Simulation summary

Q: What does DFT-r2SCAN give for a (011) slab of monoclinic Na2CrO4·4H2O (P21/c) (outermost layer H, subsurface H and Na2O3)?
A: The outer atoms move out from slab middle (H) is 0.17 Å.

Q: What does DFT-r2SCAN give for a random alloy of Zr0.25Hf0.75Ge2 (Cmcm)?
A: The formation energy is -0.5 eV/atom.

Task: estimate the DFT-HSE06 result for Ga on Cu's site in Cu2Ga2Te3S (C2) (remark: further charges may be stable).
Answer: transition level above valence band (+2/0) 0.79 eV and transition level below conduction band (+2/0) 0.69 eV

Q: What does DFT-r2SCAN give for tetragonal tristrontium aluminate (Sr3Al2O6) (I4/mmm)?
A: The formation energy is -3.2 eV/atom.
When Sr3Al2O6 (Pa-3) is measured, the formation enthalpy is -3.3398 eV/atom (298 K).